DFT results

methylated amorphous SiO2 (a model of SiOCH), with 2.8 Si-CH3 and 1.4 OH per nm², reaction O-H* + Mo(MeCp)(CO)2(NO) → O-Mo(CO)2(NO)* + MeCpH (Mo(MeCp)(CO)2(NO) = dicarbonyl(methylcyclopentadienyl)(nitrosyl)molybdenum), 1.45 nm² cell / r²SCAN+rVV10 (remark: one patch of a glass that a learned potential made; the slab may have a lower form) / net Bader charge of the reacting O atom at the TS -1.47 e / net Bader charge of the reacting H atom at the TS 0.44 e / net Bader charge of the reacting Mo atom at the TS 1.63 e